{"formula": "BaPtC3", "sg": "R-3m", "xc": "DFT-r2SCAN", "calculated VBM–CBM gap [eV]": 0.0}
{"formula": "NaSrHfSbO6", "sg": "F-43m, cubic", "xc": "DFT-HSE06", "calculated VBM–CBM gap [eV]": 5.5}